Task: estimate the r2SCAN+rVV10//rev-vdW-DF2 result for H atom transfer from adsorbed CH$_3$N to the Si-terminated TaSi$_2$(10-12) surface, leaving CH$_2$N* (remark: the same calculation in rev-vdW-DF2 missed its lab check; the surface itself rearranges).
Answer: activation energy from the adsorbed reactant 1.05 eV

Task: estimate the r2SCAN+rVV10//rev-vdW-DF2 result for Rh(CH$_2$CHCHCH$_2$)(a) → Rh(a) + CH$_2$CHCHCH$_2$(a) on the (111) face of rhodium (remark: the same calculation in rev-vdW-DF2 missed its lab check; the saddle has no imaginary mode on a rigid slab; the slab's lower magnetic state isn't used).
Answer: activation energy from the adsorbed reactant 0.41 eV

Q: What does optB88-vdW//rev-vdW-DF2 give for CH$_3$CH$_2$C* → CH$_3$CHC* + H* on Co/Si-terminated CoSi(100) (remark: the same calculation in rev-vdW-DF2 missed its lab check)?
A: The activation energy from the adsorbed reactant is 0.78 eV.

Q: What does optB88-vdW//rev-vdW-DF2 give for SiCl$_3$CH$_3$* → CH$_3$* + SiCl$_3$* on hex. MoSi$_2$(10-11) (Si-term.) (remark: the same calculation in rev-vdW-DF2 missed its lab check)?
A: The activation energy from the adsorbed reactant is 2.16 eV and the transition-state energy referenced to the vapour-phase reactant is 1.58 eV.

Q: What does rev-vdW-DF2 give for the elementary step W(C$_6$H$_6$)* → W* + C$_6$H$_6$* on the Si-terminated (112) surface of the tetragonal polymorph of WSi$_2$ (remark: this method missed its lab check; only an estimate, as no saddle converged)?
A: The activation energy from the adsorbed reactant is 2.33 eV.

Task: estimate the RPBE//rev-vdW-DF2 result for the dissociation step *CHCCHO → *HCO + *CHC on the (0001) facet of Co.
Answer: activation energy from the adsorbed reactant 0.77 eV and transition-state energy referenced to the vapour-phase reactant -1.20 eV

Task: estimate the rev-vdW-DF2 result for the reaction RhH(PF3)* → Rh(PF3)* + H* on Si-terminated MnP-type RhSi(011) (axes b < a < c) (remark: this method missed its lab check).
Answer: activation energy from the adsorbed reactant 0.73 eV

Task: estimate the RPBE//rev-vdW-DF2 result for H atom transfer from adsorbed CH$_3$CHCH$_2$ to the Si-terminated CoSi$_2$(111) surface, leaving CH$_2$CHCH$_2$* (remark: the reactant is unbound in this method, so this means little).
Answer: activation energy from the adsorbed reactant 0.61 eV